Calculated properties

Task: estimate the DD-RSH-CAM result for a Si_i center in Al8 As7 Sb1 [F-43m] (alloy with an ordered atomic arrangement) (remark: a lower state may be missing; this method missed its lab check).
Answer: trap level E_t − E_v (2+/0) 1.18 eV and trap depth E_c − E_t (2+/0) 0.61 eV

Q: What does HSE06 hybrid DFT give for a Pt_i center in Te1 Zn1 [F-43m] (remark: a lower state may be missing; spin-orbit coupling matters here, and is left out; less sure for a partly filled d or f shell; this method missed its lab check)?
A: The trap level E_t − E_v (+/0) is 0.21 eV and the trap depth E_c − E_t (+/0) is 2.11 eV.

Q: What does DD-r2SCAN give for Sc on Zr's site next to Ta on Zr's site in monoclinic ZrO2 [P21/c] (in its lowest form at each charge) (remark: its two charges lie on unlike sites or axes; not checked against measurements)?
A: The trap level E_t − E_v (0/-) is 5.19 eV, the pressure dependence of the (0/-1) level above E_V, d(E_T − E_V)/dP is 19 meV/GPa and the ∂(E_CBM − ε(0/-1))/∂P is -18 meV/GPa.

Task: estimate the HSE06 hybrid DFT result for a C_N-S_N pair in cubic BN (lowest-energy configuration for each charge state) (remark: not checked against measurements).
Answer: trap level E_t − E_v (+/0) 0.56 eV, pressure dependence of the (+1/0) level above E_V, d(E_T − E_V)/dP 0 meV/GPa and ∂(E_CBM − ε(+1/0))/∂P 4 meV/GPa

Task: estimate the DD-RSH-CAM + a hydrogenic model with r2SCAN's band mass result for an Al_Zn center in Mg1 Se4 Zn3 [P-43m] (alloy with an ordered atomic arrangement) (remark: this method missed its lab check).
Answer: trap level E_t − E_v (+/0) 3.34 eV and trap depth E_c − E_t (+/0) 0.03 eV

Task: estimate the r2SCAN with HSE06 band edges + a polaron self-interaction correction result for a Ca_Si center in zircon-type ZrSiO4 (remark: the host's gap may be too narrow; the carriers probably lie mostly on the host's atoms).
Answer: trap level E_t − E_v (-/2-) 2.34 eV and trap depth E_c − E_t (-/2-) 4.11 eV

Q: What does HSE06 hybrid DFT give for a vanadium-on-zinc substitution in cubic ZnS (lowest-energy configuration for each charge state) (remark: not checked against measurements)?
A: The trap level E_t − E_v (+/0) is 1.79 eV, the pressure dependence of the (+1/0) level above E_V, d(E_T − E_V)/dP is -1 meV/GPa and the ∂(E_CBM − ε(+1/0))/∂P is 64 meV/GPa.

Task: estimate the DD-r2SCAN result for a Fe_Ga-Ge_Ga pair in hexagonal GaN (total spin moment of 5 μB in the +1 charge state and 4 μB in the 0 charge state).
Answer: trap level E_t − E_v (+/0) 2.54 eV and trap depth E_c − E_t (+/0) 1.15 eV

Task: estimate the HSE06 hybrid DFT result for a Hf_Ge center in hexagonal GeO2 (total spin moment of 1 μB in the +1 charge state and 0 μB in the 0 charge state).
Answer: trap level E_t − E_v (+/0) 0.21 eV and trap depth E_c − E_t (+/0) 5.37 eV

Q: What does rev-vdW-DF2 give for In adatom on freestanding monolayer 1T-SnSe2 (remark: such values missed their lab check)?
A: The trap level E_t − E_v (2+/+) is -1.02 eV, the trap depth E_c − E_t (2+/+) is 1.74 eV and the (+2/+1) transition level referenced to vacuum is -7.20 eV.

Task: estimate the DD-r2SCAN result for N on C's site next to a vacancy of C in C [Fd-3m] (net spin 0 μB at charge +1 and 1 μB at charge 0) (remark: may be a broken-symmetry spin state).
Answer: trap level E_t − E_v (+/0) 0.72 eV and trap depth E_c − E_t (+/0) 4.86 eV

Task: estimate the r2SCAN with HSE06 band edges result for a B_O center in rhombohedral LaAlO3 [R-3c] (remark: r2SCAN misplaces the host's 4f levels; an unsure finite-size correction; the host's gap may be too narrow).
Answer: trap level E_t − E_v (5+/3+) 2.92 eV and trap depth E_c − E_t (5+/3+) 2.40 eV

Task: estimate the HSE06 hybrid DFT result for a C_O center in alpha-Al2O3 [R-3c] (total spin moment of 0 μB in the +2 charge state and 1 μB in the +1 charge state) (remark: it has rearranged away from the named sites; one charge is never the lowest (negative U)).
Answer: trap level E_t − E_v (2+/+) 2.86 eV and trap depth E_c − E_t (2+/+) 5.25 eV

Q: What does r2SCAN with HSE06 band edges + a polaron self-interaction correction give for a Gd_Al center in B3 AlP (remark: may be too deep; 4f levels left out)?
A: The trap level E_t − E_v (+/0) is 0.38 eV and the trap depth E_c − E_t (+/0) is 1.90 eV.

Task: estimate the HSE06 hybrid DFT result for a W_i center in clausthalite (PbSe) (remark: a lower state may be missing; spin-orbit coupling matters here, and is left out; less sure for a partly filled d or f shell; this method missed its lab check).
Answer: trap level E_t − E_v (4+/3+) 0.55 eV and trap depth E_c − E_t (4+/3+) 0.17 eV

Task: estimate the HSE06 hybrid DFT result for a S_O-Sn_Si pair in alpha-quartz SiO2 [P3_221] (spin state with total moment 0 μB for defect charge +2 and 1 μB for defect charge +1, metastable form of the defect at charge +2) (remark: it has rearranged away from the named sites; one charge is never the lowest (negative U)).
Answer: trap level E_t − E_v (2+/+) 0.46 eV and trap depth E_c − E_t (2+/+) 7.36 eV

Task: estimate the HSE06 hybrid DFT result for Mn on In's site in InAl3P4 [P-43m] (an ordered alloy) (remark: less sure for a partly filled d or f shell; the host's gap may be too narrow; this method missed its lab check).
Answer: trap level E_t − E_v (+/0) 0.16 eV, trap depth E_c − E_t (+/0) 2.25 eV, trap level E_t − E_v (0/-) 0.47 eV and trap depth E_c − E_t (0/-) 1.94 eV

Task: estimate the HSE06 hybrid DFT result for an Ir_Hf center in monoclinic HfO2 (remark: spin-orbit coupling matters here, and is left out; less sure for a partly filled d or f shell; an unsure finite-size correction; the host's gap may be too narrow).
Answer: trap level E_t − E_v (3-/5-) 5.40 eV and trap depth E_c − E_t (3-/5-) 0.32 eV

Q: What does HSE06 hybrid DFT give for a Ti_Ga center in cubic GaSb (total spin moment of 1 μB in the 0 charge state and 2 μB in the -1 charge state)?
A: The trap level E_t − E_v (0/-) is 0.49 eV and the trap depth E_c − E_t (0/-) is 0.27 eV.

Task: estimate the r2SCAN meta-GGA result for an As_B center in zinc-blende BAs (total spin moment of 0 μB in the +2 charge state and 1 μB in the +1 charge state) (remark: this method missed its lab check).
Answer: trap level E_t − E_v (2+/+) 0.47 eV and trap depth E_c − E_t (2+/+) 0.91 eV

Q: What does rev-vdW-DF2 give for a single Ni adatom on a suspended As monolayer with the buckled hexagonal structure (remark: such values missed their lab check)?
A: The trap level E_t − E_v (0/-) is 1.83 eV, the trap depth E_c − E_t (0/-) is -0.27 eV and the (0/-1) transition level referenced to vacuum is -3.66 eV.

Q: What does G0W0@r2SCAN + r2SCAN+rVV10 relaxation energies give for Pt on Sb's site in BiSbTe3 [P2/m] (an ordered alloy) (remark: an unsure finite-size correction; spin-orbit coupling matters here, and is left out; less sure for a partly filled d or f shell; not converged with the cell's size; not checked against measurements)?
A: The trap level E_t − E_v (+/-) is 0.31 eV.

Q: What does HSE06 hybrid DFT give for Al on Se's site in free-standing monolayer InSe (remark: the same atoms are lower as another defect; such values missed their lab check)?
A: The trap level E_t − E_v (+/0) is 0.77 eV, the trap depth E_c − E_t (+/0) is 1.50 eV and the (+1/0) transition level referenced to vacuum is -5.67 eV.

Q: What does r2SCAN meta-GGA give for Mo on Ti's site in tetragonal SrTiO3 [I4/mcm] (net spin 2 μB at charge 0 and 3 μB at charge -1) (remark: depends on the cell's size; may include a distortion of the host itself; this method missed its lab check)?
A: The trap level E_t − E_v (0/-) is 2.18 eV and the trap depth E_c − E_t (0/-) is 0.13 eV.